According to DD-PBE0, In-Ta-O in the amorphous phase, cation composition In:Ta = 5:1 (remark: a learned potential made the glass; not checked against measurements) has a high-frequency dielectric constant of 4.11.